First-principles data

[HISS] UPt₂In (I4/mmm), under biaxial strain of +3% in the (001) plane: N(E) within ~0.4 eV of E_F = 0.455 states/eV per atom, maximum site-projected spin moment = 1.940 Bohr magnetons
[DFT-PBEsol] InLiO (Pmmm), at 2.5 GPa: N(E) within ~0.4 eV of E_F = 0.164 states/eV per atom
[r²SCAN+rVV10] AlGa3Sn4S4 (Pm) (remark: doubtful: the cell's symmetry or starting geometry may have kept it from a lower structure): N(E) within ~0.4 eV of E_F = 0.279 states/eV per atom
[r²SCAN+rVV10] cupric oxide (Cmce): N(E) within ~0.4 eV of E_F = 0.706 states/eV per atom
[DFT-PBEsol] Li₃MgRu₄Zn₄ (Cm): N(E) within ~0.4 eV of E_F = 0.501 states/eV per atom, isotropic shear modulus μ (Hill approximation) = 38.27 GPa, isotropic Young's modulus in the Voigt–Reuss–Hill (VRH) scheme = 104.2 GPa, Hill-averaged Poisson ratio = 0.361, polycrystalline P-wave velocity = 4.874 km s⁻¹, v_t (polycrystal) = 2.273 km s⁻¹
[DFT-PBEsol] FePd₂PtNi₄ (Pmmm) (remark: doubtful: it relaxed to a cell whose proportions differ from the given one's by over 8%): N(E) within ~0.4 eV of E_F = 1.206 states/eV per atom, spin polarization near the Fermi level = -41.89 %, maximum site-projected spin moment = 3.004 Bohr magnetons
[hybrid DFT (HSE06)] MnIrPt₆ (I4/mmm), +2.4% equibiaxial strain in (001), other strain components zero: N(E) within ~0.4 eV of E_F = 0.679 states/eV per atom, spin polarization near the Fermi level = -3.59 %, maximum site-projected spin moment = 4.551 Bohr magnetons
[hybrid DFT (HSE06)] RuCo₂Ni₂Si₁₀ (R3m), -3.6% equibiaxial strain in (0001), other strain components zero: N(E) within ~0.4 eV of E_F = 0.186 states/eV per atom